Computed values

Mg3Ir2CdSi2 [Cm]
functional: DFT-r2SCAN
average volume per atom: 17 Å^3/atom